Simulation summary

According to r²SCAN+rVV10, Sn₂GeSe₆ [C2/m] (remark: doubtful: the gap is so narrow that the bands may be inverted) has a m_h* (harmonic average over directions) of 0.664 mₑ.
According to DFT-PBE, WMo [Cmmm] (remark: doubtful: it includes the strain energy of another functional's geometry) has a formation enthalpy of 0.0 eV/atom.
At the DFT-PBEsol level, Hf3C2N [Immm] shows a V/N of 12 Å3/atom.
According to DFT (LDA), SrNbO₃ [P4/mbm] has a formation enthalpy of -3.3 eV/atom.